Calculated properties

N2H8AtCl (No. 216)
functional: DFT-PBEsol
theoretical band-gap energy: 3.50 eV

Ti2Cd (No. 194)
functional: DFT-HSE06
theoretical band-gap energy: 0.00 eV